Task: estimate the DFT-r2SCAN result for the Ag_Cu–Cl_Cu defect pair in Cu in Fm-3m, #225 (supercell of 108 sites, pair distance 4.34 Å, ideal sites 4.37 Å apart, 2 shared host neighbours).
Answer: nearest Cl–Cu separation 2.56 Å and Cl off-site displacement 0.05 Å